DFT results

Compound  Symmetry  Theory  Extinction ratio of the wire grid at 193 nm [dB]  Wire-grid polarizer transmittance at 193 nm [%]
Ba3GaN3HF  Pnma, no. 62  Meep, on r²SCAN with the gap of HSE06  24.6  29